Within r²SCAN, an In atom (bonded to 6 O; 4.00 Å from the defect) at an O vacancy (charge +2; the missing O was bonded to 3 In; nearest metals In at 2.0 Å, In at 2.5 Å, In at 3.4 Å, In at 3.5 Å and In at 3.7 Å) in a-In-Zn-O (cation ratio In:Zn = 2:1) (remark: such values missed their lab check, which had only other elements; a learned potential made the glass; the sign means little, as η is near 1) is found to have a quadrupole coupling C_Q of ¹¹⁵In of 171 MHz and a field-gradient asymmetry η of 0.96.

Within r²SCAN, an In atom (bonded to 4 O and 1 H; to 5 O without the defect; 2.33 Å from the defect) at an O vacancy holding one H (charge +1; as H on metal; the missing O was bonded to 2 In and 1 Zn; nearest metals Zn at 1.8 Å, In at 2.0 Å, In at 2.3 Å, In at 3.2 Å and Zn at 3.5 Å) in a-In-Zn-O (cation ratio In:Zn = 1:2) (remark: such values missed their lab check, which had only other elements; a learned potential made the glass) is found to have a quadrupole coupling C_Q of ¹¹⁵In of 160 MHz and a field-gradient asymmetry η of 0.52.